DFT results

crystal, case, method, remark, result
an O vacancy with added H near the interface of amorphous SiO2 on amorphous InGaZnO4, 0.8 Å into the amorphous InGaZnO4 from interface 1, r2SCAN meta-GGA, "one site in one model; a lower structure may be missing; the passivant doesn't stay bonded at the defect; binding against interstitial H probably comes from the glass's unlike sites, not an attraction; includes a wider rearrangement of the stack; not checked against measurements", "EB, positive when bound, relative to interstitial H 4.1 Å deep in amorphous SiO2, EF at the centre of the amorphous InGaZnO4 gap 1.16 eV"
Si dangling bond with three O neighbors and an added H atom near the polar 4H-SiC/SiO2 interface, "4.6 Å into a-SiO2 from interface 1, SiO2/4H-SiC(0001) (Si face)", r2SCAN meta-GGA, one site in one model; a lower structure may be missing; the same calculation in HSE06 missed its lab check, binding energy (positive if bound) relative to interstitial H 4.1 Å into the amorphous SiO2 (Fermi level at the VBM of 4H-SiC) 0.40 eV; binding energy (positive if bound) relative to interstitial H 4.1 Å into the amorphous SiO2 (Fermi level at mid-gap of 4H-SiC) 3.00 eV; binding energy (positive if bound) relative to interstitial H 4.1 Å into the amorphous SiO2 (Fermi level at the CBM of 4H-SiC) 3.07 eV